Computed values

| formula | symmetry | case | expt. | functional | remark | surface energy γ [J/m2] |
|---|---|---|---|---|---|---|
| InAlS2 | No. 12 | (110) face, 10.1 Å film | - | r²SCAN | doubtful: it includes the strain energy of another functional's geometry | 0.6 |
| Li2TaO3 | C2/m | (010) surface, 13.2 Å film | - | HSE06 | - | 1.8 |
| Y3N2 | No. 166 | (11-20) face, 3.5 Å film | - | HSE03 | doubtful: it includes the strain energy of another functional's geometry | 0.9 |
| NpSb2 | Cmce | (110) surface, 4.3 Å film | - | r²SCAN | doubtful: it includes the strain energy of another functional's geometry | 0.4 |
| Ir5CuAl4 | No. 123 | (110) face, 8.4 Å film | - | HSE06 | doubtful: it includes the strain energy of another functional's geometry | 2.5 |
| BaY4In5 | No. 123 | (110) face, 8.0 Å film | - | PBEsol | - | 0.9 |
| NiWP2 | No. 194 | (10-10) face, 14.4 Å film | - | HSE06 | doubtful: it includes the strain energy of another functional's geometry | 2.0 |
| BaMgS2 | No. 62 | (100) face, 3.6 Å film | - | HSE06 | - | 0.5 |
| CaAg2Ga2 | No. 129 | (100) face, 6.4 Å film | - | PBEsol | - | 1.0 |
| Au6Ag5Cu | No. 71 | (001) face, 6.1 Å film | - | r²SCAN | - | 1.0 |
| Co2AlSi2 | No. 164 | (10-10) face, 10.1 Å film | - | r²SCAN | - | 2.5 |
| Ba3CaMg2 | No. 123 | (101) face, 8.2 Å film | - | r²SCAN+SOC | - | 0.5 |
| Rh2O3(II)-type gallium oxide | - | (010) face, 10.0 Å film | - | PBEsol | - | 1.6 |
| cobalt | No. 191 | (10-11) face, 9.8 Å film | Co (Fm-3m): mean surface energy 1.95 J/m² (solid at melting point) | PBEsol | - | 2.7 |
| Ge5S2Se2Te | No. 8 | (010) face, 7.8 Å film | - | SG4 | doubtful: it includes the strain energy of another functional's geometry | 0.3 |
| CdGaSbTe | No. 160 | (11-20) face, 8.8 Å film | - | PBEsol | - | 0.4 |
| Rb2LiRhH6 | No. 164 | (11-20) face, 11.8 Å film | - | HSE06 | - | 0.3 |
| Zr2NbRh | P4/mmm | (110) surface, 9.3 Å film | - | HSE06 | doubtful: it includes the strain energy of another functional's geometry | 1.8 |
| AuCrTe2 | No. 166 | (11-20) face, 5.9 Å film | - | r²SCAN | - | 0.5 |
| Ba3In2O4S2 | No. 139 | (101) face, 12.7 Å film | - | HSE06 | - | 0.7 |
| MgY2F8 | No. 12 | (110) face, 11.0 Å film | - | vdW-DF-cx | doubtful: it includes the strain energy of another functional's geometry | 1.2 |
| V7Sn | I4/mmm | (100) surface, 6.4 Å film | - | r²SCAN | - | 2.5 |
| TiNi2 | P63/mmc | (10-10) surface, 12.2 Å film | - | HSE06 | doubtful: it includes the strain energy of another functional's geometry | 2.3 |
| LaPt3Sb | No. 107 | (100) face, 6.2 Å film | - | PBEsol | - | 1.2 |
| InMnVF6 | No. 149 | (11-20) face, 8.2 Å film | - | r²SCAN | - | 0.4 |
| HfCu2 | No. 191 | (10-11) face, 20.1 Å film | - | r²SCAN+SOC | doubtful: it includes the strain energy of another functional's geometry | 1.8 |
| PtSbAs | P213 | (001) surface, 9.3 Å film | - | N12-SX | doubtful: it includes the strain energy of another functional's geometry | 1.1 |
| RhZnSb | No. 216 | (110) face, 4.3 Å film | - | r²SCAN | - | 1.0 |
| BaAg3Sn | No. 107 | (100) face, 5.0 Å film | - | r²SCAN | - | 0.7 |
| Mg6S5Se | C2/m | (010) surface, 16.6 Å film | - | HSE12s | doubtful: it includes the strain energy of another functional's geometry | 1.0 |
| La5Ag4 | No. 12 | (010) face, 4.0 Å film | - | PBEsol | - | 0.9 |
| Ag5Cu3 | No. 160 | (11-20) face, 7.0 Å film | - | r²SCAN+SOC | doubtful: it includes the strain energy of another functional's geometry | 1.1 |